| Compound | Symmetry | System | Functional | Theoretical direct band gap [eV] | measured |
|---|---|---|---|---|---|
| Ga2AsSb | Pmc21 | (010) surface, 7.3 Å film | PBE | 0.384 | bulk GaAs0.5Sb0.5 (alloy, F-43m): band gap = 0.81 eV |